In5AlN4As2 (space group P3m1) by PET-MAD-S 1.6 (machine-learned potential) -> mean atomic volume 18.4 Å3/atom